Computed values

the aqueous equilibrium [Cd(C6H5O7)(H2O)5]⁻ ⇌ [Cd(C6H5O7)(OH)(H2O)]²⁻ + 3 H2O + H⁺ (ligand, in any protonation state: citrate) was studied in ωB97M-V/SMD//B3LYP-D4 with no outer waters and a literature proton hydration energy (remark: this method missed its lab check; the method's mean absolute error on like measurements is 4.1 log units), where its pKa at 25 °C equals 9.2 and its standard Gibbs energy of reaction at 25 °C equals 52.6 kJ/mol.
The La_Hf–Al_Hf pair in HfZrO4 (HZO) in Pc (polar orthorhombic phase, Hf and Zr in alternate (001) planes, charge -2, atom: O with 1 Al at 1.85 Å, 1 Zr at 2.04 Å and 1 La at 2.31 Å, 1.8 Å from the defect) was studied in r2SCAN ΔSCF (remark: such values missed their lab check), where its core-level O 1s binding-energy shift (relative to the same site in the perfect crystal) equals -0.53 eV, its core-level O 1s binding-energy shift (relative to the mean over O's sites in the perfect crystal) equals -0.75 eV, its initial-state part of the O 1s shift (relative to the same site in the perfect crystal) equals -0.61 eV and its final-state (screening) part of the O 1s shift (relative to the same site in the perfect crystal) equals 0.08 eV.
Within DFT-PBEsol, the band of the O-H stretch of hydrogen-bonded OH bonded to Hf and Si (one mode per cell) at the reacting site before the step O-HfCl3* + O → O-HfOCl2* + Cl (earlier: HfCl4 binds at O-H and loses Cl as HCl) on α-cristobalite SiO2(101) surface with 4.9 single silanol groups per nm² (1.6 nm² surface cell) (remark: such values missed their lab check in r2SCAN+rVV10) is found to have a harmonic wavenumber of 3267 cm-1.
Within HSE06 on r2SCAN+rVV10 geometries, wurtzite AlN with Mg on 25% of the cation sites and Sn on 25% of the cation sites (stress-free, one quasi-random Al24Mg12Sn12N48 cell, lowest unconstrained path found for polarization reversal in 48 formula units) is found to have a calculated band gap (at the transition state) of 1.6 eV.
H at O's lattice site in an m-HfO2(010) stack between Mo(110) electrodes (site in the monoclinic-phase HfO2 film with 3 Hf bonds, 9.7 Å from the electrode's outermost plane at interface 1, 9.4×10¹³ cm⁻²) was studied in DFT-r2SCAN (remark: one site in one model; not checked against measurements), where its formation energy at the electrode's Fermi level (against H2 molecules and O2 molecules) equals 5.42 eV.
A Ga atom (with a share of the trapped electrons; neighbours O at 1.85, 1.90 and 1.93 Å; nearest metal Ga at 2.53 Å; 3.07 Å from the defect) at an O vacancy holding one H (charge -1; as H on metal; the missing O was bonded to 2 Ga and 1 Zn; nearest metals Ga at 1.8 Å, Ga at 1.9 Å, Ga at 3.1 Å, Ga at 3.1 Å and Zn at 3.3 Å) in gallium zinc oxide (amorphous, 2 Ga per 1 Zn) was studied in r2SCAN ΔSCF (remark: not checked against measurements; a learned potential made the glass; metals trap two of the electrons; without the cell's charged background, about 0.2 eV higher per unit of positive charge), where its core-level Ga 2p binding-energy shift (relative to its element's mean in the defect-free film) equals -0.42 eV.
Within LAK on r2SCAN geometries, Ge-site-doped SiGe (F-43m) with 7.3×10²⁰ Be atoms per cm³ (3.12% of that sublattice) (non-SOC calculation, ordered alloy host at its undoped r2SCAN lattice constants, periodic neutral impurity array) (remark: not checked against measurements) is found to have a Fermi level below the valence band edge (undoped host with as many holes in jellium) of 0.439 eV.
Within DFT-r2SCAN, aluminum substituting for hafnium near the interface of amorphous HfO2 on amorphous InGaZn4O7 (a-HfO2 side, 1.0 Å from interface 1, site with 5 O nearest neighbors) (remark: one site in one model; a metastable level in HSE06; the glass itself may hold the carrier; involves a charge at which the stack's own anions bond to each other; not converged with the cell's size; the same calculation in HSE06 missed its lab check) is found to have a transition level above valence band of amorphous InGaZn4O7 (+1/0) of 0.62 eV.